Computed values

Ta2RhC in #166 by r2SCAN+SOC => N(E) within ~0.4 eV of E_F 0.492 states/eV per atom
(110)-oriented FeRhPdZn surface in #216, d_slab = 8.4 Å by DFT (PBEsol) => N(E) within ~0.2 eV of E_F 0.624 states/eV per atom, maximum spin magnetic moment on a single atom 3.250 μ_B
(100)-oriented SrAg2Te2 surface in #139, d_slab = 6.3 Å by r2SCAN meta-GGA => specific surface energy 0.72 J/m²
ZrIrCu in Cmcm, (100) surface, 8.4 Å film by r2SCAN+SOC => N(E) within ~0.2 eV of E_F 0.602 states/eV per atom
VMo, thin (001)-oriented layer, t_film ≈ 12 Å, surface ∥ parent {100}_cubic by DFT (PBEsol) => lattice constant a 3.042 Å, average distance from each atom to its closest neighbor 2.581 Å, out-of-plane distance between the outermost atoms 10.28 Å
ZrTiSnS6, neutral Zr antisite on the Sn site in a sheet, simulation box of 36 atoms by vdW-DF3-opt1 => CBM depth below vacuum 5.97 eV
Ag5Al7 in Pm by optB88-vdW => N(E) within ~0.4 eV of E_F 0.300 states/eV per atom
SrCaZr2N4 in Imma by LDA (VWN) => N(E) within ~0.4 eV of E_F 0.197 states/eV per atom
HfSe3 in #11, Ag dopant on a Se site (site 2 of 3), on 1 of 24 sublattice sites by PET-OMat-S (machine-learned potential) (remark: doubtful: it includes the strain energy of another functional's geometry) => substitutional energy 0.63 eV
(11-20)-oriented CoPd3 surface in #166, d_slab = 4.0 Å by DFT (PBEsol) => specific surface energy 2.07 J/m²
Cd2Zn4SeTe5 in P3m1, neutral Te interstitial, 36-atom cell by HSE06 hybrid DFT => calculated widest DOS gap near the Fermi level E_F 1.202 eV, calculated ε(lowest unoccupied) − ε(highest occupied) 1.202 eV
MgRh2Ni in #119, neutral Rh vacancy (site 2 of 2), pure-element reservoirs, 32-atom supercell by DFT (PBEsol) => ΔE_f 1.35 eV
ordered CdSe0.5Te0.5 in #122, Bi dopant on a Te site, on 1 of 8 sublattice sites by r2SCAN meta-GGA (remark: doubtful) => calculated widest DOS gap near the Fermi level E_F 0.599 eV
HfV3Ga2N2 in #156, O dopant on a N site (next to 3 Hf and 3 V), on 1 of 8 sublattice sites by DFT (PBEsol) => N(E) within ~0.4 eV of E_F 0.693 states/eV per atom
(11-20)-oriented La4N2O surface in #166, d_slab = 3.6 Å by MACE-MPA-0 (machine-learned potential) => specific surface energy 0.34 J/m²
BaTiNiP2 in I-4m2 by TPSS => calculated ε(lowest unoccupied) − ε(highest occupied) 0.000 eV
(100)-oriented ordered Cs0.5Li0.5Cl surface in #129, d_slab = 12.1 Å by DFT (PBEsol) => CBM depth below vacuum 1.28 eV
Cu8Al, thin (100)-oriented layer, film thickness ~8 Å, {110}-oriented with respect to the parent cubic axes, Ni in place of the outermost Cu by DFT (PBEsol) => vacuum work function 4.67 eV
PtCu3 in Pm-3m, Cd substituting for Cu, 1 in 24 by DFT-LDA => N(E) within ~0.4 eV of E_F 0.428 states/eV per atom
Ag3GaTe4 in #121, neutral B interstitial, pure-element reservoirs, 32-atom supercell by DFT-LDA (remark: doubtful: it includes the strain energy of another functional's geometry) => ΔE_f 1.73 eV
(100)-oriented Ruddlesden-Popper Rb3Cd2Cl7 surface, d_slab = 7.8 Å by HSE06 hybrid DFT => calculated energy band gap 3.94 eV
CuGeAsS in #160 by SevenNet-0 (machine-learned potential) (remark: without LO-TO splitting) => highest optical phonon frequency at Γ 346 cm^-1
(100)-oriented Mn2Fe5 surface in #2, d_slab = 8.7 Å by GAM (remark: doubtful: it includes the strain energy of another functional's geometry) => specific surface energy 2.26 J/m²
Te2As2S in #166 by vdW-DF-cx => calculated minimum direct energy gap 0.616 eV